According to r2SCAN+rVV10, rhombohedral BaSnF₆(101̄0) covered by tetragonal In(001) has a shortest nearest-neighbor distance across the interface of 2.89 Å and an interface dipole of 0.02 eV.